* Os6La4O19 in I23: DFT-r2SCAN plasmonic quality −ε1/ε2 at 633 nm 0.00, reflectance at 633 nm 16 %, mean ε2 of the transitions between bands from 800 to 2500 nm 8.2, mean absorption of a small sphere in water from 700 to 1350 nm 8.1 μm² per μm³, mean absorption of a small sphere in water from 400 to 700 nm 3.7 μm² per μm³
* Sc5SbTe4 in I4/m: r2SCAN+rVV10 formation energy -1.27 eV per atom